According to r2SCAN meta-GGA, a B atom occupying a Zn lattice site in rhombohedral ZnAlPS (space group R3m, #160) (1 in 16) has an a of 3.834 Å, a c lattice constant of 18.64 Å, an average distance from the impurity site to the 4 nearest atoms of 2.034 Å and a per-atom volume change ΔV/V$_{0}$ of -1.312 %.
According to DFT (PBEsol), MgGdAg (space group #157) (remark: not the ground state) has a D(E) averaged from about 0.4 eV below to about 0.4 eV above E$_{F}$ of 1.613 states/eV per atom, a spin polarization around the Fermi energy of -44.28 % and a largest on-site spin moment of 7.066 μB.
According to DFT-LDA, a tantalum-on-rhodium substitution ($\mathrm{Ta_{Rh}}$) in CsCl-type RhIn (space group #221) (with 3.12% tantalum) has a D(E) averaged from about 0.4 eV below to about 0.4 eV above E$_{F}$ of 0.484 states/eV per atom.
According to PET-OMat-S (machine-learned potential), a neutral copper vacancy defect ($\mathrm{Vac_{Cu}}$) in Ti$_{2}$Ni$_{3}$Cu (space group #164) (relative to the pure elements, supercell of 36 atoms) has a ΔE$_{f}$ of 1.8 eV.
At the SG4 level, the (010) surface of Ti4CuSi4 (space group C2/m) (7.2 Å film) (remark: doubtful: it includes the strain energy of another functional's geometry) shows a surface energy γ of 2.7 J/m^2.
At the HSE06 hybrid DFT level, the HfSnS$_{2}$ (10$\bar{1}$0) surface (space group #166) (thickness t = 10.0 Å) (remark: doubtful: it includes the strain energy of another functional's geometry) shows a surface energy γ of 0.9 J/m^2.
According to HSE12s, the ordered Mg$_{0.2}$Cd$_{0.8}$S (11$\bar{2}$0) surface (space group #160) (thickness t = 8.2 Å) has a calculated lowest direct bandgap of 2.967 eV.
At the DFT (PBEsol) level, Pb2ZrSnO6 (space group R3) shows a mean high-frequency relative permittivity of 6.103, a long-wavelength refractive index n$_{∞}$ averaged over polarisation directions of 2.470 and an extraordinary minus ordinary refractive index of -0.038.
According to r2SCAN meta-GGA, a sheet of CaC12 (space group P6/mmm) (3 layers) has a calculated band gap of 0.0 eV. As measured, bulk CaC12 (simple cubic) has a band gap of 0 eV (a metal, no gap).
According to DFT (PBEsol), MnIn$_{2}$SnO$_{6}$ (space group #148) (remark: not the ground state) has a D(E) averaged from about 0.4 eV below to about 0.4 eV above E$_{F}$ of 0.168 states/eV per atom, a spin polarization around the Fermi energy of 87.99 % and a largest on-site spin moment of 4.162 μB.
At the r2SCAN meta-GGA level, the monoclinic germania (001) surface (thickness t = 7.0 Å) shows a surface energy γ of 1.4 J/m^2.
According to r2SCAN meta-GGA, the (101) surface of Rh5Ni4 (space group I4/mmm) (6.6 Å film) has a vacuum work function of 4.8 eV.
According to HSE06 hybrid DFT, Na$_{3}$Sr$_{3}$Sb$_{2}$Bi (space group #189) has a ΔH$_{f}$ of -0.9 eV/atom.
According to DFT (PBEsol), beta-magnesium molybdate (space group #12) has a ΔH$_{f}$ of -2.4 eV/atom. In the lab, MgMoO4 (C2/m) shows a formation enthalpy of -329.9 kcal/mol (298 K).
According to r2SCAN meta-GGA, a zinc-on-silicon substitution ($\mathrm{Zn_{Si}}$) (6-fold site) in Zr$_{2}$Ni$_{12}$Si$_{7}$ (space group #147) (1/14 substitution) has a substitution energy E$_{sub}$ of 0.7 eV.
According to rMS-RPBEl, L12 AuCu$_{3}$ (space group #221) has a D(E) averaged from about 0.4 eV below to about 0.4 eV above E$_{F}$ of 0.296 states/eV per atom.